Calculated properties

At the DFT (r2SCAN) level, a Ga atom (neighbours O at 1.86, 1.86, 1.91 and 2.11 Å; H at 1.63 Å; nearest metal Zn at 2.97 Å; 1.63 Å from the defect) at an O vacancy holding one H (charge -1; as H on metal; the missing O was bonded to 1 In, 2 Ga and 1 Zn; nearest metals Ga at 1.6 Å, Ga at 1.8 Å, Zn at 2.5 Å, In at 2.8 Å and Ga at 3.3 Å) in In-Ga-Zn oxide (amorphous, 2:3:1 metal atomic ratio) (remark: such values missed their lab check; a learned potential made the glass; metals trap two of the electrons, and in HSE06 such forms are almost never as stable as charge +1) shows a quadrupole coupling C_Q of ⁷¹Ga of -11.9 MHz and a field-gradient asymmetry η of 0.49.